DFT results

the reaction SiBr2I2* → SiBrI2* + Br* on Si-terminated tetragonal MoSi2(112) by optB88-vdW//rev-vdW-DF2 (remark: the same calculation in rev-vdW-DF2 missed its lab check; an adsorbate has partly split; the barrier may be far too high, as the path may not begin at the reactant's lowest pose; the saddle is mainly another motion than the bond's breaking) => activation barrier from the adsorbed reactant 1.35 eV
Al(N(CH3)2)Cl2* → Al(N(CH3)2)Cl* + Cl* on the Al/Ni-terminated NiAl(110) surface by rev-vdW-DF2 (remark: this method missed its lab check) => activation barrier from the adsorbed reactant 0.38 eV, energy of the transition state relative to the gas-phase reactant -1.80 eV